First-principles data

PBE+D3(BJ) gives In3Ga5Te3Se5 (space group #156) (biaxial ε∥ = -0.8%, (11-20) plane) a length of lattice vector a of 3.959 Å, a unit-cell parameter c of 32.66 Å, a ρ of 5.475 g/cc, an average nearest-neighbor distance ⟨dNN⟩ of 2.583 Å, a shortest Se–X distance (X in the first shell) of 2.527 Å and a longest center-to-vertex distance in the Se coordination polyhedron of 2.650 Å.
DFT-r2SCAN predicts that ScAl3N4 (space group #8) (biaxial ε∥ = +2%, (100) plane) has a length of lattice vector a of 20.56 Å, a b lattice parameter of 3.267 Å, a unit-cell parameter c of 5.721 Å, a ρ of 3.271 g/cc, an average nearest-neighbor distance ⟨dNN⟩ of 1.915 Å and a shortest N–X distance (X in the first shell) of 1.847 Å.
DFT-PBE predicts that Ag6CTe (space group P-6m2) has a length of lattice vector a of 4.657 Å, a unit-cell parameter c of 8.405 Å, a ρ of 8.276 g/cc and an average nearest-neighbor distance ⟨dNN⟩ of 2.487 Å.
DFT (LDA) gives MgZnO2 (space group #8) a length of lattice vector a of 11.54 Å, a b lattice parameter of 3.222 Å, a unit-cell parameter c of 5.528 Å, a ρ of 4.455 g/cc, an average nearest-neighbor distance ⟨dNN⟩ of 1.939 Å and a conventional-cell β of 118.0 deg.
DFT-PBE predicts that SnGe (space group Fmmm) (+4.5% biaxial strain in the (001) plane) has a length of lattice vector a of 5.729 Å, a b lattice parameter of 6.376 Å, a unit-cell parameter c of 10.79 Å, a ρ of 6.450 g/cc, an average nearest-neighbor distance ⟨dNN⟩ of 2.793 Å and a shortest Sn–X distance (X in the first shell) of 2.901 Å.
DFT-PBE predicts that Ca2LaFeO6 (space group #148) has a length of lattice vector a of 5.870 Å, a unit-cell parameter c of 13.59 Å, a ρ of 4.556 g/cc, an average nearest-neighbor distance ⟨dNN⟩ of 2.035 Å, a shortest Fe–X distance (X in the first shell) of 1.889 Å and a longest center-to-vertex distance in the Fe coordination polyhedron of 1.889 Å.
DFT-PBEsol gives tricalcium tungstate (space group #148) (at 16 GPa) a length of lattice vector a of 9.051 Å, a unit-cell parameter c of 10.46 Å, a ρ of 5.372 g/cc, an average nearest-neighbor distance ⟨dNN⟩ of 1.989 Å, a shortest O–X distance (X in the first shell) of 1.903 Å and a longest center-to-vertex distance in the O coordination polyhedron of 1.911 Å.
Measurements on TiZrO4 (orthorhombic, Pbcn) at ambient pressure find a density of 5.15 g/cm³ (theoretical density from unit cell). DFT-r2SCAN gives TiZrO4 (space group #166) (at 20 GPa) a length of lattice vector a of 3.455 Å, a unit-cell parameter c of 33.01 Å, a ρ of 5.928 g/cc, an average nearest-neighbor distance ⟨dNN⟩ of 2.040 Å, a shortest O–X distance (X in the first shell) of 1.940 Å and a longest center-to-vertex distance in the O coordination polyhedron of 2.497 Å.
DFT-r2SCAN gives Ti3Ta2Cu5 (space group #156) a length of lattice vector a of 2.782 Å, a unit-cell parameter c of 22.20 Å, a ρ of 9.184 g/cc and an average nearest-neighbor distance ⟨dNN⟩ of 2.644 Å.
DFT-PBE predicts that TmFe6Si6 (space group #63) has a length of lattice vector a of 7.804 Å, a b lattice parameter of 16.98 Å and a unit-cell parameter c of 4.905 Å.
DFT (LDA) gives PbHfO2S (space group #123) (at 3 GPa) a length of lattice vector a of 4.026 Å, a unit-cell parameter c of 4.995 Å, a ρ of 9.224 g/cc, an average nearest-neighbor distance ⟨dNN⟩ of 2.277 Å, a shortest Pb–X distance (X in the first shell) of 2.847 Å and a longest center-to-vertex distance in the Pb coordination polyhedron of 3.208 Å.
DFT-PBE gives Ho3Mn2Si3 (space group #63) a length of lattice vector a of 4.131 Å, a b lattice parameter of 10.69 Å and a unit-cell parameter c of 13.72 Å.
PBE+U predicts that NaLaCo2F8 (space group #97) has a length of lattice vector a of 5.538 Å and a unit-cell parameter c of 10.87 Å.
DFT-PBE gives TaNb5N6 (space group P-6m2) (at 10 GPa) a length of lattice vector a of 2.952 Å, a unit-cell parameter c of 16.55 Å, a ρ of 9.696 g/cc, an average nearest-neighbor distance ⟨dNN⟩ of 2.191 Å, a shortest Nb–X distance (X in the first shell) of 2.189 Å and a longest center-to-vertex distance in the Nb coordination polyhedron of 2.201 Å.
DFT-r2SCAN gives Ge5Se4Te (space group C2/m) (at 0.5 GPa) a length of lattice vector a of 13.29 Å, a b lattice parameter of 4.018 Å, a unit-cell parameter c of 9.836 Å, a ρ of 5.853 g/cc and an average nearest-neighbor distance ⟨dNN⟩ of 2.769 Å.
rev-vdW-DF2 predicts that CdSn3S4 (space group #99) (at 2 GPa) has a length of lattice vector a of 6.974 Å, a unit-cell parameter c of 3.769 Å, a ρ of 5.407 g/cc, an average nearest-neighbor distance ⟨dNN⟩ of 2.656 Å, a shortest Cd–X distance (X in the first shell) of 2.592 Å and a longest center-to-vertex distance in the Cd coordination polyhedron of 2.592 Å.